Simulation summary

* tetragonal La₃Ir₂B₂N₃ [I4/mmm]: r²SCAN compression modulus 175 GPa
* monoclinic La₂O₂(O₂) [C2/m], (010) facet, slab: large: the study of adsorption in HSE06 (starting from r2SCAN's structures) OH adsorption energy (HSE06) 0.69 eV
* orthorhombic SrAl₂SiO₃N₂ [P2₁2₁2₁]: r²SCAN compression modulus 122 GPa
* Ba17Ca9PdO27 [Cm]: PBE0 theoretical E_gap 4.18 eV
* A15 Nb3Si [Pm-3n], (110) surface: GGA-PBEsol surface energy 2.35 J/m^2
* tetragonal Li₂NiSnO₄ [I4̄m2]: r²SCAN maximum local magnetic moment 1.60 Bohr magnetons, J_s 0.00 T, energy change from FM to the most stable non-FM ordering -110 meV per magnetic atom
* rhombohedral Pb₂SbI [R3̄m]: r2SCAN+rVV10 G-modulus 19 GPa, Young's modulus E 49 GPa
* rhombohedral Ba₂MgC₆O₆N₆ [R3̄], (0001) facet: r²SCAN surface energy 0.39 J/m^2